First-principles data

Formula  Symmetry  System  Functional  Mean atomic volume [Å³/atom]
BNiRh2Y  P4/mmm, #123  -  MACE-MPA-0 (machine-learned potential)  14.3
AgBaGaZn2  Imm2, #44  P = 3 GPa  DFT-HSE06  22.0
infinite-layer CaCuO2  -  +3% (100) biaxial strain  DFT-HSE06  12.2
LiCrBr4  I-4  -  DFT-r2SCAN  30.9